CClN (I4mm, no. 107) by N12 → calculated VBM–CBM gap 5.92 eV
ordered Ta0.5Nb0.5Co2 (F-43m, no. 216) by PBEsol → calculated VBM–CBM gap 0.00 eV
Li2YScS4 (P2/m) by WC → calculated VBM–CBM gap 1.51 eV
Co2MnPd (P3m1, no. 156) by HSE06 → calculated VBM–CBM gap 0.00 eV